First-principles data

compound; symmetry; case; method; remark; 0–0 transition energy for electron capture starting from charge state +1 [eV]; lattice relaxation energy for electron capture by the +1 charge state [eV]; avg. phonon energy (e⁻ capture at q = +1) [meV]; lower-bound Huang-Rhys factor for capture of an electron by the defect with charge +1; classical NMP barrier (e⁻ capture, initial charge state +1) [eV]
CaLaAgTe3; P21/m; Te vacancy, site 2e at 0.75 0.25 1.0; r2SCAN+rVV10 with HSE06 band edges; further charges may be stable; 0.71; 0.40; 12; 33.4; 0.06